compound; space group; system; method; calculated band-gap energy [eV]; experiment
CaCs4F5; I4/m; -; r2SCAN+SOC; 0.00; -
W3V4; C2/m; -; PBEsol; 0.00; -
Ir5TiSc4; P4/mmm; (1 1 0) face, 8.7 Å film; HSE06; 0.00; -
TaRh; Pmma; (100) surface, 13.6 Å film; HSE06; 0.00; bulk TaRh (phase not stated): band gap = 0 eV (a metal, no gap)
In3P2Sb; Pmm2; -; HSE06; 0.53; -
PdCs2Se2; Immm; -; HSE06; 1.92; -
Y3PTe2; P-3m1; (10-10) face, 7.1 Å film; r2SCAN+SOC; 0.00; -
Sn6Se2S3; C2; -; r2SCAN; 0.00; -